Computed values

monoclinic Pd5Ag [C2/m, No. 12] (ε_biax = +2% in the (001) plane, all other strains zero) was studied in EAM (force field), where its energy relative to the unstrained cell equals 13.54 meV/atom and its mean in-plane stress, positive in tension equals 6.723 GPa.
monoclinic Sn2PtSe6 [C2/m, No. 12] (ε_biax = +2% in the (001) plane, all other strains zero) was studied in r2SCAN+rVV10, where its energy relative to the unstrained cell equals 5.762 meV/atom and its mean in-plane stress, positive in tension equals 1.839 GPa.
orthorhombic ordered In0.5Ga0.25Al0.25N [Imm2, No. 44] (biaxially strained by +1% in the (001) plane) was studied in SevenNet-l3i5 (machine-learned potential), where its energy relative to the unstrained cell equals 1.343 meV/atom and its mean in-plane stress, positive in tension equals 1.558 GPa.
Within GFN1-xTB (tight binding), trigonal Si5Ge6C [P3m1, No. 156] (under uniaxial strain of +1.5% in the [0001] direction, other dimensions fixed) is found to have an energy relative to the unstrained cell of 2.381 meV/atom and a uniaxial stress, positive in tension of 2.316 GPa.
Within rSCAN, TlAlPo2 [I4/mcm] (+4.5% biaxial strain in the (001) plane) is found to have an energy relative to the unstrained cell of 16.06 meV/atom and a mean in-plane stress, positive in tension of 1.555 GPa.
Within EAM (force field), orthorhombic PtNi2Cu3 [Amm2, No. 38] ([001]–[100] shear strain: +3.38%) is found to have an energy relative to the unstrained cell of 1.835 meV/atom and a shear stress of 1.485 GPa.
Within GFN1-xTB (tight binding), tetragonal Cu8Ga [I4/mmm, No. 139] (under uniaxial strain of +2% in the [001] direction, other dimensions fixed) is found to have an energy relative to the unstrained cell of 1.343 meV/atom and a uniaxial stress, positive in tension of 1.556 GPa.
Nb3In [Pm-3n] (+0.75% uniaxial strain along [110]) was studied in PET-OMat-S (machine-learned potential), where its energy relative to the unstrained cell equals -0.137 meV/atom and its uniaxial stress, positive in tension equals -0.255 GPa.
Within PBEsol, tetragonal Sc2VAsO8 [I-4, No. 82] (under uniaxial strain of +2% in the [001] direction, other dimensions fixed) is found to have an energy relative to the unstrained cell of 2.507 meV/atom and a uniaxial stress, positive in tension of 4.268 GPa.
Within optB86b-vdW, RuAl2 [Fddd] (-2% biaxial strain in the (001) plane) is found to have an energy relative to the unstrained cell of 13.36 meV/atom and a mean in-plane stress, positive in tension of -7.978 GPa.
Within MACE-MPA-0 (machine-learned potential), cubic Mn4N [Pm-3m, No. 221] (+1.6% [111] uniaxial strain) is found to have an energy relative to the unstrained cell of 1.911 meV/atom and a uniaxial stress, positive in tension of 3.644 GPa.
Within HSE06, β-MoB (-1.6% [010] uniaxial strain) is found to have an energy relative to the unstrained cell of 4.074 meV/atom and a uniaxial stress, positive in tension of -7.919 GPa.